DFT-PBEsol gives MgBaN12 (F222) (remark: doubtful: the cell and its end members may not have kept one structure) an energy of mixing from BaN6 and MgN6 in the Fddd structure of 36.88 meV/atom.